First-principles data

Q: What does MACE-MPA-0 (machine-learned potential) give for PdIn (Pm-3m) (uniaxial strain ∥ [111]: +2.25%, transverse dimensions constant)?
A: The lowest optical-branch frequency at the BZ center (negative for an imaginary mode) is 112.7 cm-1.

Q: What does PBEsol give for Ge3SeTe2 (Immm)?
A: The lowest optical-branch frequency at the BZ center (negative for an imaginary mode) is -98.80 cm-1.

Q: What does HSE06 give for KTiO3 (C2/m) (at the lattice parameters of KHfO3)?
A: The lowest optical-branch frequency at the BZ center (negative for an imaginary mode) is -155.1 cm-1.

Q: What does EAM (force field) give for L10 NiFe (P4/mmm)?
A: The lowest optical-branch frequency at the BZ center (negative for an imaginary mode) is 376.4 cm-1.

Task: estimate the PET-OMat-S (machine-learned potential) result for Ti2Nb3CN4 (P-6m2).
Answer: lowest optical-branch frequency at the BZ center (negative for an imaginary mode) 92.31 cm-1

Q: What does SevenNet-0 (machine-learned potential) give for Co2Ni3Ag (P4/mmm) ((001) biaxial strain, ε = -0.75%)?
A: The lowest optical-branch frequency at the BZ center (negative for an imaginary mode) is 64.61 cm-1.

Q: What does PET-OMat-S (machine-learned potential) give for In4Ga3P3As4 (R3m) (-3% [0001] uniaxial strain)?
A: The lowest optical-branch frequency at the BZ center (negative for an imaginary mode) is 27.65 cm-1.

Q: What does PBEsol give for WRh2 (Immm) (at the lattice parameters of WCo2)?
A: The lowest optical-branch frequency at the BZ center (negative for an imaginary mode) is 178.3 cm-1.

Task: estimate the MACE-MPA-0 (machine-learned potential) result for YScGe2O7 (C2) ((001) biaxial strain, ε = -1.6%).
Answer: lowest optical-branch frequency at the BZ center (negative for an imaginary mode) 75.38 cm-1

Q: What does LDA give for CoNiCd2 (P4/mmm)?
A: The lowest optical-branch frequency at the BZ center (negative for an imaginary mode) is 54.37 cm-1.

Q: What does MACE-MPA-0 (machine-learned potential) give for Ni2PdGe (P4/mmm)?
A: The lowest optical-branch frequency at the BZ center (negative for an imaginary mode) is 105.2 cm-1.

Q: What does MACE-MPA-0 (machine-learned potential) give for Hf3VN4 (Pmmm)?
A: The lowest optical-branch frequency at the BZ center (negative for an imaginary mode) is 86.05 cm-1.